DFT results

DFT (PBE) gives rhombohedral N6 Pa3 U1 (#146) a maximum on-site magnetic moment of 1.37 Bohr magnetons, a volume magnetization μ0M of 0.23 T, a spin polarization ratio at the Fermi energy (absolute value) of 93 % and an energetic preference for ferromagnetism over the lowest-lying alternative ordering of 30 meV per magnetic atom. r2SCAN meta-GGA predicts that triclinic Cu1 F4 Mn1 (#2) has a maximum on-site magnetic moment of 4.03 Bohr magnetons, a volume magnetization μ0M of 0.64 T and an energetic preference for ferromagnetism over the lowest-lying alternative ordering of -94 meV per magnetic atom. r2SCAN+rVV10 gives Cs4FeS2I2 (Immm) a maximum on-site magnetic moment of 3.00 Bohr magnetons, a volume magnetization μ0M of 0.00 T and an energetic preference for ferromagnetism over the lowest-lying alternative ordering of -372 meV per magnetic atom. r2SCAN+U predicts that orthorhombic Fe1 Hf1 O3 (#62) has a maximum on-site magnetic moment of 3.41 Bohr magnetons, a volume magnetization μ0M of 0.00 T and an energetic preference for ferromagnetism over the lowest-lying alternative ordering of -21 meV per magnetic atom. r2SCAN meta-GGA predicts that Sc2NpSe6 (Cmcm) has a maximum on-site magnetic moment of 3.28 Bohr magnetons and a spin polarization ratio at the Fermi energy (absolute value) of 78 %. DFT (PBE) gives orthorhombic perovskite ScVO3 a maximum on-site magnetic moment of 1.44 Bohr magnetons, a volume magnetization μ0M of 0.45 T, a spin polarization ratio at the Fermi energy (absolute value) of 100 % and an energetic preference for ferromagnetism over the lowest-lying alternative ordering of 13 meV per magnetic atom. r2SCAN meta-GGA gives tetragonal Ba1 La1 Mn1 O4 (#107) a maximum on-site magnetic moment of 3.06 Bohr magnetons, a volume magnetization μ0M of 0.00 T and an energetic preference for ferromagnetism over the lowest-lying alternative ordering of -10 meV per magnetic atom. r2SCAN meta-GGA gives CoRh2Pt2 (P4/mmm) (remark: the magnetic order is undecided) a maximum on-site magnetic moment of 2.25 Bohr magnetons, a volume magnetization μ0M of 0.00 T, a spin polarization ratio at the Fermi energy (absolute value) of 0.0 % and an energetic preference for ferromagnetism over the lowest-lying alternative ordering of -2 meV per magnetic atom. r2SCAN+U predicts that rhombohedral F6 Hf1 Mn1 (#148) has a maximum on-site magnetic moment of 4.28 Bohr magnetons, a volume magnetization μ0M of 0.00 T and an energetic preference for ferromagnetism over the lowest-lying alternative ordering of -1 meV per magnetic atom. r2SCAN meta-GGA predicts that post-perovskite CaRhO3 (remark: the magnetic order is undecided) has a maximum on-site magnetic moment of 0.49 Bohr magnetons, a volume magnetization μ0M of 0.21 T, a spin polarization ratio at the Fermi energy (absolute value) of 100 % and an energetic preference for ferromagnetism over the lowest-lying alternative ordering of 2 meV per magnetic atom. r2SCAN meta-GGA gives tetragonal Ir4 Mn1 Sn1 Zn2 (#123) a maximum on-site magnetic moment of 3.88 Bohr magnetons, a volume magnetization μ0M of 0.00 T, a spin polarization ratio at the Fermi energy (absolute value) of 0.0 % and an energetic preference for ferromagnetism over the lowest-lying alternative ordering of -37 meV per magnetic atom. DFT (PBE) predicts that GdPd2Ge2 (I4/mmm) has a maximum on-site magnetic moment of 6.99 Bohr magnetons, a volume magnetization μ0M of 0.00 T, a spin polarization ratio at the Fermi energy (absolute value) of 0.0 % and an energetic preference for ferromagnetism over the lowest-lying alternative ordering of -5 meV per magnetic atom.